First-principles data

Calculations on polar orthorhombic (Pca21) Hf0.5Zr0.5O2 with Si on 6.25% of the cation sites (in-plane lattice fixed to the polar phase's (001) plane at 0% biaxial strain, most stable orientation of this phase, one Hf15Zr15Si2O64 special quasirandom structure) with LDA (remark: not checked against measurements; the monoclinic phase is strongly distorted) yield an E − E(monoclinic film) of 17.6 meV per formula unit.
Calculations on aluminum-doped HfO2 in the polar Pca2_1 phase, Al on 6.25% of cation sites with compensating V_O on 1.56% of O sites (in-plane lattice fixed to the polar phase's (001) plane at +3% biaxial strain, most stable orientation of this phase, one Hf30Al2O63 special quasirandom structure) with LDA (remark: not checked against measurements) yield an E − E(monoclinic film) of 86.6 meV per formula unit.
With GGA-PBEsol, we obtain for HfO2 in the antipolar Pbca structure with a cation-site Si doping level of 6.25% (in-plane lattice fixed to the polar phase's (001) plane at +2% biaxial strain, most stable orientation of this phase, one Hf30Si2O64 special quasirandom structure) (remark: not checked against measurements) an E − E(monoclinic film) of 111.0 meV per formula unit.